formula, case, method, remark, log10 of the ratio of the uptake rate on Pt(111) to that on SiO2 at 250 °C, log10 of the ratio of the uptake rate on Pt(111) to that on SiO2 at 400 °C
pristine Pt(111) compared to a-SiO2 with a surface OH density of 4.1 per nm², "initial uptake of MoCl5 after the inhibitor trimethoxy(propyl)silane (100 Pa; a layer with a one-molecule gap in each cell wherever it stays), p_precursor = 10 Pa", transition-state theory on optB88-vdW//r²SCAN+rVV10 (no better than guessing on published processes), "r2SCAN+rVV10 missed its lab check on sticking probabilities; first steps on ideal surfaces, not a film's selectivity; one patch of a glass that a learned potential made; the slab has a lower form; this approach missed its lab check on selectivity; uptake on Pt(111) is rough; uptake on SiO2 may be too low", 2.3, 2.7